DFT results

Compound  Space group  System  Theory  Remark  Result  observed
half-Heusler MgAuSn  F4̄3m  -  PBEsol  -  bulk modulus K 78 GPa  -
CsAgO  Cmcm  -  MACE-MPA-0+D3(BJ) (machine-learned potential)  -  VRH shear modulus G 7.00 GPa; Young's modulus E in the Hill approximation 19.15 GPa; Hill-averaged Poisson ratio 0.367; longitudinal sound speed in the polycrystalline material 2.631 km/s; polycrystalline transverse sound velocity 1.205 km/s; Debye temperature from elastic constants 130.9 K  -
Fe₂Co₂Ni  C2/m  10 GPa  r2SCAN  -  net magnetization 2.0 μB/atom  -
Nb3CP2  R32  -  PBEsol  without LO-TO splitting  maximum zone-center phonon frequency (no LO-TO splitting) 419 1/cm  -
La₅N₄As  C2/m  -  PET-MAD-S 1.6 (machine-learned potential)  -  bulk modulus K 85 GPa  -
AgCuCoSn  F4̄3m  7.5 GPa  WC  doubtful  net magnetization 0.0 μB/atom  -
WS2  -  sheet, +1.5% biaxial strain in its plane  r2SCAN  -  ionisation energy 5.8 eV  -
Hf₃Nb₅N₈  Fmm2  under biaxial strain of +3% in the (001) plane  MACE-MPA-0 (machine-learned potential)  -  average volume per atom 11 Å^3/atom  -
GeV2O4  I212121  -  PBE+U  -  net magnetization 0.0 μB/atom  -
ordered PdGe₀.₅Si₀.₅  Pmc2₁  under biaxial strain of +1.5% in the (001) plane  PBEsol  -  average volume per atom 15 Å^3/atom  -
trigonal Se  -  -  PBE  -  VRH shear modulus G 7.19 GPa; Young's modulus E in the Hill approximation 17.60 GPa; elastic modulus C11 9.12 GPa; elastic modulus C12 3.02 GPa; elastic modulus C13 10.61 GPa  shear modulus 9.2 GPa (hexagonal, 300 K, Voigt-Reuss-Hill average of measured single-crystal constants), Young's modulus 23.4 GPa (trigonal, isotropic value calculated from elastic data), C11 18.7 GPa (hexagonal, single crystal, 300 K), C12 7.1 GPa (hexagonal, single crystal, 300 K), C13 26.2 GPa (hexagonal, single crystal, 300 K)
HgAl₂CSi  P3m1  3 GPa  r2SCAN  doubtful  near-Fermi-level density of states (DOS, window half-width ≈ 0.2 eV) 0.310 states/eV per atom  -